First-principles data

crystal & space group & functional & result \\
\hline
BaZn2Si2 & I4/mmm & DFT (r2SCAN) & unscreened Drude plasma energy 3.90 eV; minimum unscreened plasma energy over polarizations 3.16 eV; lowest plasmon frequency 12.87 eV; percentage of solar radiation absorbed by an opaque slab 49 %; daylight transmission at 10 nm thickness 20 %; hyperbolic spectral bandwidth Δ(ħω) 0.00 eV \\
Sr2Pd5As4 & Fmmm, #69 & DFT (r2SCAN) & unscreened Drude plasma energy 2.76 eV; minimum unscreened plasma energy over polarizations 2.42 eV; lowest plasmon frequency 12.30 eV; plasmonic quality factor −ε_1/ε_2 at 633 nm 0.04; percentage of solar radiation absorbed by an opaque slab 48 %; daylight transmission at 10 nm thickness 36 % \\
SnSbSe3 & R3m, #160 & r2SCAN+rVV10 & unscreened Drude plasma energy 3.07 eV; minimum unscreened plasma energy over polarizations 2.98 eV; lowest plasmon frequency 17.36 eV; onset of interband transitions 0.38 eV; percentage of solar radiation absorbed by an opaque slab 53 %; daylight transmission at 10 nm thickness 19 % \\
Fe3InGe2 & P6/mmm, #191 & DFT (r2SCAN) & unscreened Drude plasma energy 2.31 eV; minimum unscreened plasma energy over polarizations 2.17 eV; lowest plasmon frequency 15.98 eV; percentage of solar radiation absorbed by an opaque slab 46 %; daylight transmission at 10 nm thickness 20 %; hyperbolic spectral bandwidth Δ(ħω) 0.00 eV \\